Computed values

ScAsS2 (P1)
functional: PBEsol
remark: without LO-TO splitting
ω_max(Γ): 366 cm⁻¹